Ta₂F [C2/m] by r²SCAN -> mean distance from the F site to its 12 nearest neighbours 2.963 Å
Ge₃Si₃N₈ [C2], biaxially strained by +1.2% in the (010) plane by PET-OMat-S (machine-learned potential) -> volume 10.8 Å³ per atom
InS, two-dimensional structure, uniaxial strain of -1.5% in the sheet plane, transverse to the shortest primitive vector by HSE06@PBE -> electron affinity 4.05 eV
K₈Te₃Se [Pm3̄m] by r²SCAN -> calculated smallest direct gap 2.491 eV